First-principles data

bare Ru(0001), C atom (in C8H20N2Si; bonded to 3 H and C; one of 4 alike) of reacted SiH2(NEt2)2 (split into C8H20N2Si (on Ru) and 2 × H (on Ru)), coverage 0.63 per nm²
functional: r2SCAN ΔSCF on r2SCAN+rVV10 geometries
remark: not checked against measurements; other products may be lower
initial-state part of the C 1s shift (relative to C bonded to 3 H and C in gaseous SiH2(NEt2)2, after adding the adsorbate-free surface's work function): 1.26 eV

clean TiN(100) surface, C atom (in C2H6N; bonded to 3 H and N; one of 2 alike) of the adsorbed product of the step SiMe2(NMe2)2 → SiMe2(NMe2)* + NMe2*, 0.86 nm⁻² coverage
functional: r2SCAN ΔSCF on r2SCAN+rVV10 geometries
remark: not checked against measurements; the product may have lower forms
initial-state part of the C 1s shift (relative to C bonded to 3 H and N in gaseous SiMe2(NMe2)2, after adding the adsorbate-free surface's work function): -0.09 eV

Si(100)-2×1 surface saturated with H–Si–Si–OH dimers, all oriented the same way within a row, C atom (in C5H2F6O2; bonded to 2 C and O) of reacted hexafluoroacetylacetone (enol) (inserted into a surface Si-Si bond), 0.85 nm⁻² coverage
functional: r2SCAN ΔSCF on r2SCAN+rVV10 geometries
remark: not checked against measurements; other products may be lower
initial-state part of the C 1s shift (relative to C bonded to O and 2 C in gaseous Hhfac, 1.23, 1.43 and 1.54 Å from its heavy neighbours): -1.37 eV

Mo(110), with half a layer of O in threefold hollows (2×1), C atom (bonded to 2 H and 2 C; one of 2 alike) of intact adsorbed (benzene)(1,3-cyclohexadiene)ruthenium, coverage 0.89 per nm²
functional: r2SCAN ΔSCF on r2SCAN+rVV10 geometries
remark: not checked against measurements; partly dissociated, with a bond stretched by over 18%; at best metastable, as a reacted form is lower
initial-state part of the C 1s shift (relative to C bonded to 2 H and 2 C in gaseous Ru(C6H6)(chd), after adding the adsorbate-free surface's work function): 1.74 eV